formula & symmetry & system & theory & remark & result & experiment \\
\hline
InIr2Sc4 & R-3m, no. 166 & Pd-on-Ir substitution (Pd(Ir)), sublattice concentration 1/8 & r²SCAN+SOC & doubtful: it includes the strain energy of another functional's geometry & substitution energy 0.48 eV & - \\
RbAgCdSe2 & I-4m2 & - & sX-LDA & - & calculated band gap 1.35 eV & - \\
ISY & - & sheet & r2SCAN meta-GGA & - & calculated widest gap near the Fermi level 3.250 eV; calculated gap between filled and empty levels 3.250 eV & - \\
Sr2Ag & - & (101) film, about 10 Å thick, with La for the outermost Sr & HSE06 hybrid DFT & - & work function 2.75 eV & - \\
CaO3(010) slab & Aea2, no. 41 & 9.1 Å thick layer & optB88-vdW & - & calculated smallest direct gap 2.573 eV & - \\
Hf2N3V(10-10) slab & P-3m1, no. 164 & 5.4 Å thick layer & HSE12+SOC & doubtful: it includes the strain energy of another functional's geometry & surface energy 2.20 J/m² & - \\
gamma-Ge3N4 & - & Ti-on-Ge substitution (Ti(Ge)) (6-fold site), sublattice concentration 1/24 & HSE06 hybrid DFT & - & calculated widest gap near the Fermi level 3.069 eV; calculated gap between filled and empty levels 3.069 eV & - \\
NiRh7 & Fm-3m, no. 225 & Zn-on-Ni substitution (Zn(Ni)), sublattice concentration 1/4 & HSE06 hybrid DFT & doubtful & substitution energy -0.89 eV & - \\
cubic perovskite O3SiSr & - & Zr-on-Sr substitution (Zr(Sr)), sublattice concentration 1/8 & HSE06 hybrid DFT & doubtful: it includes the strain energy of another functional's geometry & substitution energy 4.32 eV & - \\
Cd2SnSe4 & I-42m & Sb substituting for Se, 1 in 20 & GAM & - & net spin moment of the cell 1 μB; largest spin moment on one atom 0.282 μB & - \\
KAgCO3 & Ibca & S substituting for O (4-fold site), 1 in 12 & DFT (PBEsol) & - & substitution energy 2.30 eV & - \\
GeIn2STe2 & I4mm, no. 107 & - & DFT (PBEsol) & - & formation energy -0.24 eV per atom & - \\
S3Ta4Te5 & Pm, no. 6 & - & DFT-LDA & doubtful: it includes the strain energy of another functional's geometry & energy of mixing from TaS2 and TaTe2 in the R3m structure -0.420 meV/atom & - \\
Ge2Te3 & P-31m & sheet, 1 layer & rVV10 & - & cleavage energy 0.45 J/m² & - \\
Ga4MnRh2 & P4/mmm, no. 123 & neutral Ga-on-Rh antisite defect (Ga(Rh)) (site 1 of 2), 28-atom supercell & r2SCAN meta-GGA & - & density of states within about 0.4 eV of the Fermi level 0.370 states/eV per atom; net spin moment of the cell 0.004 μB; largest spin moment on one atom 3.631 μB & - \\
Mg2O4Si & P-3m1, no. 164 & - & r²SCAN+rVV10 & - & calculated widest gap near the Fermi level 5.555 eV; calculated gap between filled and empty levels 5.555 eV & Mg2O4Si (forsterite, Pnma): band gap = 8.7 eV (300 K, normal-incidence specular reflectance) \\
CoNiPd & P3m1, no. 156 & - & HSE06 hybrid DFT & - & density of states within about 0.4 eV of the Fermi level 0.386 states/eV per atom; spin polarisation near the Fermi level -36.79 %; largest spin moment on one atom 2.332 μB & - \\
Ca2CoPt3Si4 & P-4m2 & neutral Si vacancy (site 1 of 3), 30-atom cell, from the pure elements & DFT (PBEsol) & - & formation energy 1.59 eV & - \\
BiMg4Pd & C2/c, no. 15 & neutral Bi-on-Mg antisite defect (Bi(Mg)) (4-fold site), 24-atom supercell & r2SCAN meta-GGA & - & density of states within about 0.4 eV of the Fermi level 0.313 states/eV per atom & - \\
Cu2GaTi(110) slab & Fm-3m, no. 225 & 4.2 Å thick layer & DFT (PBEsol) & - & work function 4.45 eV & - \\
GeHfO8Sn2 & Cm, no. 8 & neutral interstitial Hf (Hf(i)), 36-atom supercell & r²SCAN+rVV10 & - & calculated gap between filled and empty levels 1.521 eV & - \\
AlFeSi & I4mm, no. 107 & neutral missing Fe atom (v(Fe)), 27-atom supercell & DFT (PBEsol) & - & mean outward shift of the defect site's first shell of neighbours -0.011 Å; largest shift of a host atom 0.095 Å & - \\
Al6Co2Ni3Pt & - & (100) film, approximately 12 Å in thickness, {102}-oriented in the parent tetragonal frame, copper in place of the outermost cobalt & r2SCAN meta-GGA & doubtful & work function 4.71 eV & - \\
α-CTa2 & P-3m1, no. 164 & Lu-on-Ta substitution (Lu(Ta)), sublattice concentration 1/18 & r2SCAN meta-GGA & - & density of states within about 0.4 eV of the Fermi level 0.329 states/eV per atom & - \\